Simulation summary

At the TASK level, rhombohedral Na$_2$TaBiO$_6$ (#146) ((0001) in-plane biaxial strain of -0.8%) shows a calculated direct gap E$_g$,dir of 2.363 eV.
According to TASK, rhombohedral In$_2$Al$_3$As$_4$Sb (#160) (cell parameters taken from In$_2$Al$_3$P$_4$Sb) has a calculated direct gap E$_g$,dir of 1.962 eV.
At the r2SCAN level, monoclinic YScO$_4$ (#8) ((010) in-plane biaxial strain of +1%) shows a calculated direct gap E$_g$,dir of 4.072 eV.
According to DD-PBE0, InAl3P2As2 (R3m) (at 4 GPa) has a calculated direct gap E$_g$,dir of 2.620 eV.
According to HSE06, rhombohedral thallium(I) hexafluoroantimonate (#166) has a calculated direct gap E$_g$,dir of 5.792 eV.
At the r2SCAN level, tetragonal Ga$_2$BAs$_3$ (#119) ((001) in-plane biaxial strain of -1.5%) shows a calculated direct gap E$_g$,dir of 0.908 eV.
According to HSE06, rhombohedral Sr$_4$MgTe$_5$ (#166) has a calculated direct gap E$_g$,dir of 2.918 eV and a directionally averaged hole effective mass (harmonic mean) of 0.408 m_0.
According to RS-DDH, ScInAlN3 (P3m1) (+1% biaxial strain in the (0001) plane) has a calculated direct gap E$_g$,dir of 3.299 eV.
At the HSE06+D3(BJ) level, trigonal HfZrTiSe$_6$ (#149) (1 GPa) shows a calculated direct gap E$_g$,dir of 1.113 eV.
At the HSE06 level, monoclinic Ca$_3$VO$_4$ (#13) shows a calculated direct gap E$_g$,dir of 3.334 eV and a max. atomic spin moment m$_s$ of 2.425 μ_B.
According to LDA, alpha-anhydrous magnesium sulfate has a calculated direct gap E$_g$,dir of 5.663 eV.
According to PBEsol, Sc2GaAlN4 (P4/mmm) (at 4.5 GPa) has a calculated direct gap E$_g$,dir of 0.644 eV.
At the HSEsol level, PbHgSSe (P3m1) shows a calculated direct gap E$_g$,dir of 1.505 eV.
According to r2SCAN, orthorhombic ScPb$_2$TaO$_6$ (#38) has a calculated direct gap E$_g$,dir of 3.321 eV.
According to GW (G0W0 from PBE), SrAg2PbCl6 (R-3) has a calculated direct gap E$_g$,dir of 5.040 eV.
According to LDA, GaCl (Cmcm) (+1.6% uniaxial strain along [001]) (remark: doubtful: it relaxed to a cell whose proportions differ from the given one's by over 8%) has a calculated direct gap E$_g$,dir of 0.500 eV.
At the RS-DDH level, orthorhombic ScSbO$_4$ (#65) (+0.8% strain applied along the [010] axis) shows a calculated direct gap E$_g$,dir of 3.881 eV.
According to PBEsol+D3(BJ), orthorhombic Cs$_4$Au$_2$SbP (#38) has a calculated direct gap E$_g$,dir of 0.899 eV.
According to HSE06, rhombohedral KNaLiAs (#160) has a calculated direct gap E$_g$,dir of 0.567 eV.
According to DD-r2SCANH+SOC, La2SeF2Cl2 (R-3m) (+1.2% uniaxial strain along [1-100]) has a calculated direct gap E$_g$,dir of 4.548 eV.
At the HSE06 level, rhombohedral barium carbonate (#160) ((0001) in-plane biaxial strain of +0.5%) shows a calculated direct gap E$_g$,dir of 6.493 eV, an E$_{strain}$ of 0.175 meV per atom and an average in-plane stress (tensile positive) of 0.518 GPa.
According to HSE06, orthorhombic MgZn$_3$S$_2$Se$_2$ (#42) (cell parameters taken from MgCd$_3$S$_2$Se$_2$) has a calculated direct gap E$_g$,dir of 2.219 eV.
At the GAM level, In2GaAlP4 (P3m1) (at 4 GPa) shows a calculated direct gap E$_g$,dir of 1.382 eV.
According to GLLB-SC, monoclinic Be$_3$ZnSeTe$_3$ (#6) ((100) in-plane biaxial strain of +1%) has a calculated direct gap E$_g$,dir of 2.542 eV.